First-principles data

Task: estimate the r²SCAN result for the (010) surface plane of AgCuS (silver copper sulfide) [Pnma, orthorhombic] (AgCuS termination above AgCuS).
Answer: E_surf 0.34 J/m2

Task: estimate the r²SCAN result for the (001) surface of La4Co2Sn5 [C2/m] (ending in Sn over 2 La).
Answer: E_surf 1.08 J/m2